First-principles data

V_Si near the polar-face nitrided SiO2–4H-SiC interface, 0.6 Å into the 4H-SiC from interface 1, the Si face, (0001), of 4H-SiC against nitrided SiO2, at a site bonded to 3 C + 1 N
functional: r2SCAN
remark: one site in one model; the defect moves or rebonds away from this site; the same calculation in HSE06 missed its lab check
+2/+1 trap level above the valence band edge of 4H-SiC: 0.90 eV
+1/0 trap level above the valence band edge of 4H-SiC: 1.45 eV
0/-2 trap level above the valence band edge of 4H-SiC: 1.49 eV